First-principles data

LDA predicts that GaN (wurtzite), La content 33.3% of cation sites ((0001) film at +1% biaxial strain, one quasi-random Ga32La16N48 cell, uniform polarization reversal through the layered hexagonal structure) (remark: the same calculation in r2SCAN+rVV10 missed its lab check; real films switch at far lower fields) has a theoretical intrinsic coercivity from the steepest slope of the polarization-reversal path, forward of 35.4 MV/cm and an intrinsic coercive field from the maximum slope of the switching path, backward of 30.2 MV/cm.

r2SCAN gives Si3Ge (P-4m2) with Sn on 6.25% of the Ge sites (7.5×10²⁰ cm⁻³) (ordered alloy, periodic array of neutral dopants, at the undoped r2SCAN lattice, no spin-orbit coupling) (remark: not checked against measurements) a number of itinerant carriers in the host bands per dopant of 0.00.

r²SCAN ΔSCF gives an As atom occupying an O lattice site in monoclinic HfO2 (charge +1, on the O site with 3 Hf at 2.04 to 2.14 Å, atom: Hf with 6 O at 2.08 to 2.23 Å and 1 As at 2.50 Å, 2.4 Å from the defect) (remark: such values missed their lab check, which had only other elements; the frozen core may make Hf's shifts 10 to 20% too large; less sure, as charge may have moved towards the hole) a Hf 4f core-level binding energy shift from the defect-free crystal of -0.34 eV and a final-state contribution to the Hf 4f core-level shift relative to the perfect crystal of -0.32 eV.

HSE06 on r²SCAN+rVV10 geometries gives the 2-cation-layer rutile (P42/mnm) GeO2(110) slab in vacuum (bare) (remark: this method missed its lab check; the k-mesh can miss a band edge) an average bulk-referenced IP of the two surfaces of 9.18 eV.

r²SCAN+rVV10 predicts that hexafluoroacetylacetone (enol) adsorbed on TiN(111), with a full layer of O in the places of the next N, and H on one O in three (coverage 1.08 per nm², intact) (remark: an idealized termination; a bond of the surface opens) has a shortest C_ads–Ti_surf bond distance of 2.07 Å, a shortest O_ads–Ti_surf bond distance of 1.90 Å, a shortest donor-H-to-acceptor distance in O-H···O hydrogen bonds from the surface of 1.94 Å, a largest change in C-O bond length on adsorption of 0.156 Å, a maximum change in C–C bond length upon adsorption of -0.040 Å and a largest change in C-F bond length on adsorption of 0.034 Å.

r²SCAN+rVV10 predicts that the reaction Si-Si + H2O → Si-OH + H-Si of one molecule with one Si-Si bond in amorphous SiOₓ with x = 1.75 (modelled as Si40O70) (at one 2.29 Å bond picked for a low transition state and as typical, with the attacked Si bonded to 3 O and 1 Si, and the leaving Si to 3 O and 1 Si at angles of 100°, 109° and 120° to the bond) (remark: the glass is a bond-switching model) has a zero-point correction ΔE_ZPE for the intact molecule adjacent to the bond before reaction (vs. isolated molecule and pristine glass) of 0.13 eV and a ZPE correction to the reaction energy (from the gas-phase molecule and pristine glass) of 0.10 eV.

ωB97M-V//ωB97X-D3(BJ) gives the gas-phase dissociative electron attachment e⁻ + TiCl3(StBu) → TiCl2(StBu)⁻ + Cl (remark: not checked against measurements; far from the other functionals) a 0 K thermochemical threshold energy of 1.83 eV.

optB88-vdW//rev-vdW-DF2 predicts that the surface reaction C2H5(ads) → CH3CH(ads) + H(ads) on ScSi(010) with mixed Sc/Si termination (c < a < b) (remark: the same calculation in rev-vdW-DF2 missed its lab check) has a transition-state energy relative to the adsorbed reactant of 1.67 eV.

r²SCAN+rVV10 predicts that the etch step (*O)3Si(OH) + HCl(g) → (*O)3SiCl + H2O(g) (HCl replacing OH) on amorphous SiO2 with a surface OH concentration of 4.1 × 10¹⁴ cm⁻² (at a site where one Si atom starts bonded to O at 1.59, O at 1.61, O at 1.64, O at 1.65 Å, 1.45 nm² cell) (remark: this method missed its lab check on barriers; a lower path may exist; one patch of a glass that a learned potential made; one site of one small amorphous model; the surface is metastable, as it has a lower form) has a reaction barrier with respect to the adsorbed reactant of 1.36 eV, a transition-state energy relative to the separated reactants of 0.84 eV and an Ea,rev (from the adsorbed products) of 0.56 eV.

scalar-relativistic PBE0 gives an isolated system of one neutral scandium atom and one neutral lanthanum atom (lowest electronic state found, head-on collision, by centre-of-mass energy) (remark: not checked against measurements) a r_min at 1000 eV of 0.609 Å and a r_min at 3000 eV of 0.4283 Å.

r²SCAN with HSE06 band edges predicts that a Mo atom occupying a B lattice site in BN (F-43m, no. 216) (remark: less sure for a partly filled d or f shell; an unsure finite-size correction; the host's gap may be too narrow) has an ε(+2/+1) − Ev of 0.82 eV and an Ec − ε(+2/+1) of 4.97 eV.

PBEsol ΔSCF on HSE06 geometries gives a Si atom (bonded to 4 C at 1.88 to 1.89 Å; 7.2 Å into the 3C-SiC from the interface) in a stack of SiO2 on 3C-SiC(001) (remark: atoms' shifts narrowly missed their lab check; one small model of the interface; the frozen core made Si's shifts 12% too large in test molecules) a core-level Si 2p binding-energy shift (relative to the mean line inside the 3C-SiC) of 0.00 eV, an initial-state part of the Si 2p shift (relative to the mean line inside the 3C-SiC) of 0.00 eV and a final-state (screening) part of the Si 2p shift (relative to the mean line inside the 3C-SiC) of 0.00 eV.